First-principles data

When AuInMg [F-43m] is calculated with r²SCAN, the avg. Bader vol. (Mg) is 7.0 Å3, the avg. Bader vol. (Au) is 35.0 Å3 and the avg. Bader vol. (In) is 25.2 Å3.